- GaAs (gallium monoarsenide), uniaxial [110] strain of +0.8%: PBE lowest zone-centre optic mode frequency (negative when imaginary) 247.8 cm⁻¹
- tetragonal CuKH3 in I4/mcm, uniaxial [110] strain of +2.4%, laterally clamped: PET-OMat-S+D3(BJ) (machine-learned potential) lowest zone-centre optic mode frequency (negative when imaginary) 102.7 cm⁻¹
- orthorhombic Al2MoTi in Amm2: SevenNet-l3i5 (machine-learned potential) lowest zone-centre optic mode frequency (negative when imaginary) -54.64 cm⁻¹
- cubic PdTe2 (palladium ditelluride) in Pa-3: PBEsol lowest zone-centre optic mode frequency (negative when imaginary) 59.98 cm⁻¹
- hexagonal Ru2Ti2AsP in P-6: MACE-MPA-0 (machine-learned potential) lowest zone-centre optic mode frequency (negative when imaginary) 65.42 cm⁻¹
- HfZrSe4 in P-3m1, +1.5% biaxial strain in the (0001) plane: PBE+D3(BJ) lowest zone-centre optic mode frequency (negative when imaginary) 26.15 cm⁻¹
- tetragonal GaInPAs in P-4m2, biaxially strained by +1.5% in the (001) plane, cell otherwise fixed: PBEsol lowest zone-centre optic mode frequency (negative when imaginary) 51.00 cm⁻¹
- TaVB2 in R-3m: PET-OMat-S (machine-learned potential) lowest zone-centre optic mode frequency (negative when imaginary) 225.2 cm⁻¹
- Ga4Al2P3Sb3 in Pm: PET-OMat-S (machine-learned potential) lowest zone-centre optic mode frequency (negative when imaginary) 40.39 cm⁻¹
- α-titanium in P6_3/mmc, uniaxial [0001] strain of +2.25%, laterally clamped: PBEsol lowest zone-centre optic mode frequency (negative when imaginary) 125.6 cm⁻¹
- trigonal ZrSiC2 in P3m1: PET-MAD-S 1.6 (machine-learned potential) lowest zone-centre optic mode frequency (negative when imaginary) 76.12 cm⁻¹
- orthorhombic TiBaS2H2 in Pmm2: PET-OMat-S (machine-learned potential) lowest zone-centre optic mode frequency (negative when imaginary) 93.24 cm⁻¹